DFT results

HfO2: monoclinic HfO2 with 1 Si added, and 1 Hf and 2 O removed, in charge state +2, structure 55811d | Our DFT code (PBEsol) | relative energy (starting structure = 0): -0.28 eV
4-fold vacancy in ZrO2 (Δμ(O) = −1.85 eV) | VASP (PBEsol, Makov-Payne) (remark: Fermi level 2 eV below the conduction edge) | energy of formation: 2.55 eV